DFT results

Q: What does MACE-MPA-0 (machine-learned potential) give for Zr2HfN3 in P-3m1, No. 164 (remark: without LO-TO splitting)?
A: The maximum zone-center phonon frequency (no LO-TO splitting) is 481 1/cm.

Q: What does GGA-PBEsol give for D022 TiAl3 in I4/mmm (+1.5% biaxial strain in the (001) plane, other dimensions held) (remark: without LO-TO splitting)?
A: The maximum zone-center phonon frequency (no LO-TO splitting) is 328 1/cm.